Calculated properties

Within PBEsol on HSE06 geometries, Ca on Hf's site next to interstitial Cu in monoclinic HfO2 (P21/c) (charge 0, spin 1/2, about C1 symmetry, nucleus: O with 1 Cu at 1.93 Å and 3 Hf at 2.14 to 2.21 Å, 1.93 Å from the atom with the most spin) is found to have an isotropic hyperfine interaction with the oxygen-17 nucleus of -26.7 MHz, an anisotropic part b of the ¹⁷O hyperfine interaction (A∥ = a_iso + 2b) of -17.9 MHz, a quadrupolar coupling constant χ of oxygen-17 of -3.34 MHz and a Voronoi atomic spin population ρ of 0.106 electrons.